PBE+D3(BJ) predicts that a 2D sheet of Hf1 Se1 Te1 (two monolayers stacked with a 180° twist, tellurium above tellurium) has a density of electronic states g(E) within roughly 0.2 eV on either side of the Fermi level of 0.224 states/eV per atom and a bilayer E_bind per unit area of 0.416 J/m².
PBE+D3(BJ) predicts that a 2D sheet of S1 Se1 Ti1 (bilayer, 180° twist, Se on top of S) has a density of electronic states g(E) within roughly 0.2 eV on either side of the Fermi level of 0.237 states/eV per atom and a bilayer E_bind per unit area of 0.353 J/m².
r2SCAN+rVV10 predicts that a 2D sheet of Se2 Ta1 has a density of electronic states g(E) within roughly 0.2 eV on either side of the Fermi level of 0.765 states/eV per atom.
r2SCAN meta-GGA predicts that a sheet of TaSSe (two layers, parallel, Se over a hollow) has a density of electronic states g(E) within roughly 0.2 eV on either side of the Fermi level of 0.763 states/eV per atom.
DFT-LDA gives a 2D sheet of Se2 Ti1 (bilayer, parallel stacking, Se above subsurface Se) a density of electronic states g(E) within roughly 0.2 eV on either side of the Fermi level of 0.295 states/eV per atom and a bilayer E_bind per unit area of 0.290 J/m².
DFT-LDA gives a 2D sheet of Bi3 N4 a density of electronic states g(E) within roughly 0.2 eV on either side of the Fermi level of 0.620 states/eV per atom.
PBE+D3(BJ) gives a 2D sheet of S2 Ta1 (bilayer, parallel stacking, S over S) a density of electronic states g(E) within roughly 0.2 eV on either side of the Fermi level of 0.751 states/eV per atom and a bilayer E_bind per unit area of 0.363 J/m².
DFT-LDA predicts that a 2D sheet of Nb1 S1 Se1 (parallel bilayer, Se-on-Nb stacking) has a density of electronic states g(E) within roughly 0.2 eV on either side of the Fermi level of 0.874 states/eV per atom.
rVV10 predicts that a 2D sheet of Nb1 S2 (bilayer, parallel stacking, S over S) has a density of electronic states g(E) within roughly 0.2 eV on either side of the Fermi level of 0.640 states/eV per atom and a bilayer E_bind per unit area of 0.329 J/m².
PBE+D3(BJ) gives a 2D sheet of Hf1 S1 Te1 (parallel bilayer, S-on-Te stacking) a density of electronic states g(E) within roughly 0.2 eV on either side of the Fermi level of 0.323 states/eV per atom and a bilayer E_bind per unit area of 0.276 J/m².
LDA (VWN) gives a 2D sheet of Be1 C1 S1 Si1 (two monolayers stacked with a 180° twist, sulfur above sulfur) a density of electronic states g(E) within roughly 0.2 eV on either side of the Fermi level of 0.086 states/eV per atom.
PBE+D3(BJ) predicts that a 2D sheet of S2 V1 (parallel bilayer, S-on-V stacking) has a density of electronic states g(E) within roughly 0.2 eV on either side of the Fermi level of 0.396 states/eV per atom, a degree of spin polarisation around EF of -27.37 %, a highest spin magnetic moment among all atomic sites of 0.817 μ_B and a bilayer E_bind per unit area of 0.560 J/m².